With r2SCAN+D3(BJ), we obtain for CdCa2I5Br (Cm, no. 8) a mean distance from I to its 3 nearest neighbours of 3.082 Å and a mean distance from Br to its 3 nearest neighbours of 2.894 Å.
With r2SCAN+D3(BJ), we obtain for Ca2ICl3 (Cm, no. 8) a mean distance from I to its 3 nearest neighbours of 3.106 Å and a mean distance from Cl to its 3 nearest neighbours of 2.751 Å.
With r2SCAN+D3(BJ), we obtain for CdCa2I6 (C2/m, no. 12) a mean distance from I to its 3 nearest neighbours of 3.088 Å.
Calculations on ThK2IBr5 (Cm, no. 8) with r2SCAN+D3(BJ) yield a mean distance from I to its 3 nearest neighbours of 3.352 Å and a mean distance from Br to its 3 nearest neighbours of 3.136 Å.
Calculations on MnCd2I5Cl (Cm, no. 8) with r2SCAN+rVV10 yield a mean distance from I to its 3 nearest neighbours of 2.954 Å and a mean distance from Cl to its 3 nearest neighbours of 2.678 Å.
With DFT-HSE06, we obtain for Sn4AsI3Br2 (C2/m, no. 12) a mean distance from I to its 3 nearest neighbours of 3.201 Å and a mean distance from Br to its 3 nearest neighbours of 3.025 Å.
With DFT-r2SCAN, we obtain for Pb2HgI2Cl2 (Cm, no. 8) a mean distance from I to its 3 nearest neighbours of 3.273 Å.